Simulation summary

crystal & space group & case & functional & remark & surface energy [J/m2] & experimental value \\
\hline
Ge4C & R-3m & (11-20) surface, 5.6 Å film & hybrid DFT (HSE06) & doubtful: it includes the strain energy of another functional's geometry & 0.6 & - \\
FeAsSe & P21/c & (010) surface, 11.6 Å film & DFT (LDA) & doubtful: it includes the strain energy of another functional's geometry & 1.4 & - \\
Ni$_3$Ga$_2$Al(110) & P4/mmm & 4.0 Å film & DFT (r2SCAN) & - & 1.5 & - \\
Hf$_2$AgCu(110) & P4mm & 7.0 Å film & r²SCAN+SOC & doubtful: it includes the strain energy of another functional's geometry & 1.9 & - \\
Sc$_3$SiSe$_2$(010) & C2/c & 17.2 Å film & PET-OMat-S (machine-learned potential) & - & 1.4 & - \\
Mg$_3$Ir$_2$PtIn$_3$(10$\bar{1}$0) & P$\bar{6}$2m & 19.7 Å film & DFT-PBEsol & - & 1.3 & - \\
In2GeSTe2 & I4mm & (110) surface, 11.8 Å film & DFT-PBEsol & - & 0.2 & - \\
AuAg$_2$In(100) & I$\bar{4}$m2 & 4.2 Å film & hybrid DFT (HSE06) & doubtful: it includes the strain energy of another functional's geometry & 0.8 & - \\
ordered Y$_2$Si$_{0.5}$Ge$_{0.5}$S(100) & I$\bar{4}$m2 & 11.3 Å film & DFT-PBEsol & - & 0.8 & - \\
ThCr2Si2-type LaCo$_2$P$_2$(101) & I4/mmm & 10.6 Å film & SevenNet-0 (machine-learned potential) & - & 0.9 & - \\
Ca$_2$LaSbO$_6$(001) & P2$_1$/c & 12.3 Å film & hybrid DFT (HSE06) & doubtful: the cells may differ in a second way, such as a distortion that only some of them made, so their differences needn't come from the stated change & 1.4 & - \\
K2N2Cl & C2/m & (010) surface, 12.6 Å film & DFT (r2SCAN) & - & 0.3 & - \\
La2NiTiO6 & R-3 & (11-20) surface, 5.6 Å film & PET-OMat-S (machine-learned potential) & not the ground state & 0.8 & - \\
calcium peroxide (CaO$_2$) & Pna2$_1$ & (010) facet, 5.4 Å film & PET-OMat-S (machine-learned potential) & - & 1.3 & - \\
VAlO$_3$(100) & P2$_1$/m & 4.9 Å film & HISS & not the ground state; doubtful: it includes the strain energy of another functional's geometry & 1.7 & - \\
Heusler TiCo$_2$Sn(110) & - & 4.2 Å film & DFT (LDA) & doubtful: it includes the strain energy of another functional's geometry & 1.9 & - \\
Sc3Zr2N4 & R-3m & (10-11) surface, 5.5 Å film & DFT-PBEsol & - & 2.7 & - \\
Zr2TiAl3 & P63/mmc & (10-10) surface, 9.3 Å film & HSE03 & doubtful: it includes the strain energy of another functional's geometry & 1.7 & - \\
LaAgPb(11$\bar{2}$0) & P6$_3$mc & 7.3 Å film & SOGGA & doubtful: it includes the strain energy of another functional's geometry & 1.1 & - \\
Sc3Rh2Al & P4/mmm & (110) surface, 9.1 Å film & PET-OMAD-S (machine-learned potential) & - & 1.5 & - \\
MgHfPtZn & F-43m & (110) surface, 4.5 Å film & hybrid DFT (HSE06) & doubtful: it includes the strain energy of another functional's geometry & 1.4 & - \\
LiMgBN$_2$(100) & I$\bar{4}$m2 & 7.6 Å film & hybrid DFT (HSE06) & - & 0.7 & - \\
Ni5Si & P-62m & (10-10) surface, 11.0 Å film & SevenNet-0 (machine-learned potential) & - & 1.9 & - \\
Ti$_2$ZnN(001) & Cmcm & 4.1 Å film & rVV10 & doubtful: it includes the strain energy of another functional's geometry & 1.7 & - \\
V$_2$Pd$_2$C(10$\bar{1}$1) & R$\bar{3}$m & 4.9 Å film & PET-MAD-S 1.6 (machine-learned potential) & - & 2.1 & - \\
Al2O3 & C2/c & (010) surface, 11.5 Å film & DFT (LDA) & - & 1.9 & Al2O3 (phase not stated): mean surface energy 0.905 J/m² (polycrystal) \\
Ru5Pt4 & I4/mmm & (110) surface, 11.5 Å film & optB88-vdW & doubtful: it includes the strain energy of another functional's geometry & 2.4 & - \\
Y$_6$PSe$_3$S$_2$(010) & C2/m & 17.7 Å film & DFT (r2SCAN) & - & 1.0 & - \\
HfS2 & Fd-3m & (001) surface, 7.7 Å film & hybrid DFT (HSE06) & - & 0.6 & - \\
Ti3Cu2O & P4132 & (001) surface, 10.0 Å film & r²SCAN+rVV10 & - & 2.5 & - \\
YO2 & C2/m & (010) surface, 9.3 Å film & DFT-PBEsol & - & 1.4 & - \\
GaTaO4 & I41md & (110) surface, 11.6 Å film & DFT (r2SCAN) & - & 1.2 & - \\